Q: What does ωB97M-V/SMD//B3LYP-D4 give for the aqueous cleavage of the Si-N bond of Si(CH3)(NH2)2-NHSiH3 (a cluster model of SiCN) by HF with H3O⁺ (3 further explicit waters, etchant at 1 mol/L, its parts already together, associative path) (remark: this method missed its lab check; no saddle was found, so a constrained structure stands in for it)?
A: The free energy of the Si–N bond-breaking transition state TS4 relative to the isolated reactants at 25 °C is -68.2 kJ mol⁻¹.

Q: What does transition-state theory with Eckart tunneling on ωB97M-V//ωB97X-D3(BJ) give for the abstraction reaction MoO₂Cl₂ + H → MoO₂Cl + HCl in the gas phase (remark: not checked against measurements; a lower saddle may exist)?
A: The common logarithm of the high-pressure limiting rate coefficient in cm³ molecule⁻¹ s⁻¹ at 100 °C is -13.4, the common logarithm of the high-pressure limiting rate coefficient in cm³ molecule⁻¹ s⁻¹ at 200 °C is -12.8, the common logarithm of the high-pressure limiting rate coefficient in cm³ molecule⁻¹ s⁻¹ at 300 °C is -12.4 and the common logarithm of the high-pressure limiting rate coefficient in cm³ molecule⁻¹ s⁻¹ at 400 °C is -12.1.

Task: estimate the r2SCAN result for one added water molecule (whole or as two hydroxyls) in amorphous Ga-Zn oxide (Ga:Zn = 1:5) (charge 0, as two hydroxyls, with O bonded to Ga at 1.90 Å, Zn at 2.01 Å, Zn at 2.10 Å, and O bonded to Zn at 1.95 Å, Zn at 2.06 Å) (remark: a learned potential made the glass).
Answer: highest harmonic vibrational frequency of the defect atoms (host fixed) 3624 cm-1 and mean Bader atomic charge Q_B of the specified O atoms -1.29 e

Q: What does HSE06//r2SCAN+rVV10 give for one adsorbed Ir atom on the bare (10-10) surface of GaN (remark: the same calculation in r2SCAN+rVV10 missed its lab check on barriers; assumes that the spin changes freely along the path)?
A: The adatom migration barrier for hopping in the most favorable direction is 0.793 eV and the adatom migration barrier for hopping in the second most favorable direction is 1.669 eV.

Q: What does ωB97M-V/SMD//B3LYP-D4 with 12 explicit outer waters give for the aqueous equilibrium [Ru(H2O)6]³⁺ + C5HF6O2⁻ ⇌ [Ru(C5HF6O2)(H2O)4]²⁺ + 2 H2O (ligand, in any protonation state: hexafluoroacetylacetonate) (remark: this method missed its lab check; the method's mean absolute error on like measurements is 1.8 log units)?
A: The common logarithm of the equilibrium binding constant at 25 °C is 6.5 and the Δ_rG° at 25 °C is -37.3 kJ mol⁻¹.

Task: estimate the ωB97M-V//ωB97X-D3(BJ) result for the gas-phase dissociation MeOCH2CH2OMe → CH3OCHCH2OCH3 + H (parent molecule: 1,2-dimethoxyethane) (remark: not checked against measurements).
Answer: bond strength (BDE, 0 K) 3.97 eV

Q: What does r2SCAN+rVV10 give for the reaction PH3(g) + H* → PH2* + H2(g) (exchange with a surface group; the two bonds swap partners) at a surface Si atom on Si(001)-(2×1):H with a single C atom directly beneath the reaction site (A = 2.36 nm² per surface cell)?
A: The new P-Si bond length in the product is 2.26 angstrom.

Task: estimate the ωB97M-V//ωB97X-D3(BJ) result for the gas-phase dissociation CHF2CHF2⁺ → CHF2CF2 + H⁺ (parent molecule: 1,1,2,2-tetrafluoroethane) (remark: not checked against measurements).
Answer: dissociation energy (T = 0 K) 6.42 eV

Task: estimate the r2SCAN-D4//ωB97X-D3(BJ) result for the gas-phase dissociation ScH(NHMe)2 → ScH(NHMe) + NHMe (remark: not checked against measurements).
Answer: bond strength (BDE, 0 K) 3.92 eV

Task: estimate the rev-vdW-DF2//r2SCAN+rVV10 result for the reaction Al* + F* + HNMe2(g) → Al(NMe2)* + HF(g) at a top Al atom (originally bonded to 4 F and 2 O) on non-crystalline AlOF (on a reconstructed surface, cell area 1.39 nm²) (remark: not checked against measurements; one site of one small amorphous model).
Answer: reaction energy for uptake of the ligand 0.75 eV

Q: What does RPBE//rev-vdW-DF2 give for C₂H₆(a) → 2 CH₃(a) over the Al/Ni-terminated NiAl(110) facet (remark: the surface itself rearranges; the reactant is unbound in this method, so this means little)?
A: The activation barrier relative to the adsorbed reactant is 3.08 eV.

Task: estimate the HSE06 result for the Hᵢ-Hᵢ associate in monoclinic HfO₂ (charge -1, spin 1/2, about Ci symmetry, nucleus: O with 4 Hf at 2.13 to 2.28 Å, 2.73 Å from the atom with the most spin, mean of 2 alike) (remark: this charge is never the stable one).
Answer: smallest-magnitude principal value of the ¹⁷O hyperfine tensor -1.44 MHz, intermediate-magnitude principal value of the ¹⁷O hyperfine tensor -1.67 MHz, ¹⁷O HFC principal value A_ii (greatest in magnitude) -9.48 MHz and core spin-polarisation contribution to A_iso(¹⁷O) 1.73 MHz